DFT results

PBEsol on HSE06 geometries predicts that Cu in an interstitial position neighboring a Si substitutional on Hf in m-HfO₂ (charge 0, spin 1/2, about C1 symmetry, nucleus: Cu with 5 O at 2.02 to 2.23 Å, 1 Si at 2.16 Å and 2 Hf at 2.71 to 2.81 Å, part of the defect and with the most spin) has a N↑ − N↓ in the atom's Voronoi cell of 0.337 electrons.
DD-PBE0 on HSE06 geometries gives O in an interstitial position neighboring a Ti substitutional on Si in 4H-CSi (P6₃mc, hexagonal) (4H polytype, charge -1, spin 1/2, on the quasi-cubic site of Si, about Cs symmetry, nucleus: Ti with 1 O at 1.95 Å and 4 C at 2.03 to 2.08 Å, part of the defect and with the most spin) (remark: this charge is never the stable one; sensitive to the k-mesh) a N↑ − N↓ in the atom's Voronoi cell of 0.419 electrons.
HSE06 hybrid DFT gives Ni in an interstitial position neighboring a substitutional Sn impurity in c-Si (charge +1, spin 1/2, about Cs symmetry, nucleus: Si with 3 Si at 2.34 to 2.36 Å, 1 Ni at 2.38 Å and 1 Sn at 2.66 Å, 2.38 Å from the atom with the most spin, mean of 2 alike) (remark: sensitive to the k-mesh) a N↑ − N↓ in the atom's Voronoi cell of 0.029 electrons, a s-projected spin magnetization within the atom's PAW sphere of -0.001 electrons, a p-orbital spin population in the atom's PAW sphere of 0.008 electrons and a d-orbital spin population in the atom's PAW sphere of 0.002 electrons.